First-principles data

In experiments on InSe (layered), the band gap is 1.29 eV (indirect). HSE06 with spin-orbit coupling gives monoclinic indium(II) selenide [C2/m] a calculated electronic band gap of 1.56 eV.
HSE06 hybrid DFT gives LaBe3N3 [Pm-3n] a calculated electronic band gap of 2.69 eV.
r2SCAN meta-GGA gives Pd5Cd [Cmmm] a calculated electronic band gap of 0.00 eV.
In the lab, Al2S3 (wurtzite) shows a band gap of 4.1 eV (298 K). vdW-DF3-opt2 predicts that Al2S3 (dialuminum trisulfide) [R32] has a calculated electronic band gap of 2.01 eV.
When Mg2SiO4 (forsterite, Pnma) is measured, the band gap is 8.7 eV (300 K, normal-incidence specular reflectance). HSE06 hybrid DFT gives ringwoodite (dimagnesium silicate) a calculated electronic band gap of 6.99 eV.
HSE06 hybrid DFT gives Bi23MoSbAs7Te24 [Cm] a calculated electronic band gap of 0.37 eV.
HSEsol gives Cs16Ag7Bi8InBr48 [Fm-3m] a calculated electronic band gap of 1.16 eV.
HSE06 hybrid DFT gives LaYB2O6 [P-1] a calculated electronic band gap of 6.73 eV.
r2SCAN meta-GGA gives Li8ZnBe7O12 [P1] a calculated electronic band gap of 5.46 eV.
HSE06 hybrid DFT gives ordered CdTe0.875Se0.125 [F-43m] a calculated electronic band gap of 1.39 eV.
r2SCAN meta-GGA gives Ba2PtO2 [I4/mmm] a calculated electronic band gap of 1.05 eV.
HSE06 hybrid DFT predicts that ThW6S8 [R-3] has a calculated electronic band gap of 1.34 eV.
HSE06 hybrid DFT predicts that Rb3HoO3 [C2/m] (remark: 4f levels left out) has a calculated electronic band gap of 3.45 eV.
DD-r2SCANH with spin-orbit coupling gives ordered Hf0.5Zr0.5SiO4 [I-4m2] a calculated electronic band gap of 7.86 eV.
HSE06 hybrid DFT predicts that GaTeBr [Pnnm] has a calculated electronic band gap of 2.92 eV.
r2SCAN+rVV10 gives Tl2Zn5Te6 [Pm] a calculated electronic band gap of 0.66 eV.
Experiment gives GaSb0.25As0.75 (alloy, F-43m) a band gap of 1.08 eV (film, 300 K, photoemission). HSE06 hybrid DFT predicts that ordered GaSb0.25As0.75 [P3m1] has a calculated electronic band gap of 0.33 eV.
HSE06 hybrid DFT gives Co2Cr3O12 [P21/c] a calculated electronic band gap of 2.96 eV.
HSE06 hybrid DFT predicts that MgSi2B12 [Cmc21] has a calculated electronic band gap of 2.59 eV.
HSE06+D3 predicts that NbWS3Cl [P3m1] has a calculated electronic band gap of 1.10 eV.
HSE06 hybrid DFT gives Ba2AlNbO6 (barium aluminum niobate) [P63/mmc] a calculated electronic band gap of 3.05 eV.
r2SCAN+rVV10 gives Cs2(N3)I [P4/mbm] a calculated electronic band gap of 4.53 eV.
r2SCAN meta-GGA predicts that MgCdZn2Be4Te8 [P1] has a calculated electronic band gap of 2.39 eV.
HSE06 hybrid DFT predicts that TiMo6S14Cl12 [R-3m] has a calculated electronic band gap of 2.73 eV.